First-principles data

TiPd8Sb2 [C2/m] by r2SCAN => ε_2^inter(0.5 eV) 68, ε_2^inter(0.75 eV) 50, ε_2^inter(1 eV) 41, ε_2^inter(1.25 eV) 34, ε_2^inter(1.5 eV) 33, ε_2^inter(2 eV) 27
Cs2BaOsO6 [Fm-3m] by r2SCAN => computed smallest direct band-gap energy E_g,dir 1.44 eV, computed band gap with SOC 1.37 eV
Sc2PtAu [Fm-3m] by r2SCAN => reflectance dip wavelength 470 nm, reflectance at the local minimum of the reflection spectrum 19 %
ZnTa2O6 [P321] by r²SCAN shifted to the HSE06 gap => direct-transition absorption onset at α = 1 × 10⁴ cm⁻¹ 4.98 eV, computed absorption onset relative to the band gap 0.17 eV, direct-transition absorption onset at α = 10 × 10⁴ cm⁻¹ 5.28 eV, α at 589 nm (direct transitions only) 0.00 per μm, ideal solar cell efficiency η (thickness L = 0.5 μm, direct absorption) 0.0 %
Sr2ScPd3As4 [P-4m2] by r2SCAN => ε_2^inter(3 eV) 10, ε_2^inter(5 eV) 7.4
Ba4Ru3O10 [I4/mmm] by r2SCAN => Curie point temperature 301 K, MFA critical temperature T_c 638 K, Curie-Weiss temperature θ_CW 638 K, magnon energy bandwidth 487 meV
CaGa2Sb2 [P63/mmc] by r²SCAN+rVV10 => number of 4s electrons per gallium atom in filled states 1.1, E_F-referenced center of mass of the occupied Ga 4s partial DOS -7.31 eV, number of 4p electrons per gallium atom in filled states 2.0, number of 5s electrons per antimony atom in filled states 1.5, E_F-referenced center of mass of the occupied Sb 5s partial DOS -10.03 eV, number of 5p electrons per antimony atom in filled states 3.9
C12H13NOS [P21] by r²SCAN+rVV10 => zz component of the O electric-field-gradient tensor in its principal axis system -15.2 ×10²¹ V/m², EFG asymmetry parameter η at the O site 0.04, absolute value of eQV_zz/h at the oxygen nucleus 9.43 MHz, highest zero-field quadrupole resonance frequency of the O nuclei 2.83 MHz, zz component of the N electric-field-gradient tensor in its principal axis system -5.60 ×10²¹ V/m², EFG asymmetry parameter η at the N site 0.13
Zr5Si2Se2 [Cmce] by r2SCAN => density of states at the Fermi level 0.39 per eV per atom
Rb2BaNp2O7 [I4/mmm] by r²SCAN shifted to the HSE06 gap => long-wavelength limit of the optical refractive index n_∞ 1.96, optical dielectric constant 3.83, index of refraction n for 589 nm light 2.02, birefringence Δn at long wavelengths 0.039, birefringence at a wavelength of 589 nm 0.033, direct-transition absorption onset at α = 1 × 10⁴ cm⁻¹ 3.00 eV
BaAl4As2O12 [I4/m] by r2SCAN => minimum As–O interatomic distance 1.80 Å, minimum Al–O interatomic distance 1.86 Å, minimum Ba–O interatomic distance 2.68 Å
LaPdAuGa2 [P4/nmm] by r2SCAN => zz component of the La electric-field-gradient tensor in its principal axis system 4.17 ×10²¹ V/m², EFG asymmetry parameter η at the La site 0.00, absolute value of eQV_zz/h at the lanthanum nucleus 20.8 MHz, highest zero-field quadrupole resonance frequency of the La nuclei 4.45 MHz, zz component of the Pd electric-field-gradient tensor in its principal axis system 5.47 ×10²¹ V/m², EFG asymmetry parameter η at the Pd site 0.00
RaScAtO6 [P312] by r2SCAN => minimum At–O interatomic distance 2.00 Å, minimum Sc–O interatomic distance 2.12 Å, minimum Ra–O interatomic distance 2.80 Å
La4Ni3FeO12 [P-1] by r²SCAN+U => La 5d projected DOS at the Fermi level (states/eV per La atom) 0.005, La 4f projected DOS at the Fermi level (states/eV per La atom) 0.005, Ni 3d projected DOS at the Fermi level (states/eV per Ni atom) 0.16, Fe 3d projected DOS at the Fermi level (states/eV per Fe atom) 0.17, O 2p projected DOS at the Fermi level (states/eV per O atom) 0.13
Ca6Al2Bi [Immm] by r2SCAN => average Ca Bader charge 1.14 e, average Al Bader charge -2.15 e, average Bi Bader charge -2.20 e
MgCr2F12 [P-1] by r²SCAN+U+rVV10 => mean atoms-in-molecules (AIM) basin volume for Mg 4.5 Å³, mean atoms-in-molecules (AIM) basin volume for Cr 5.8 Å³, mean atoms-in-molecules (AIM) basin volume for F 13.3 Å³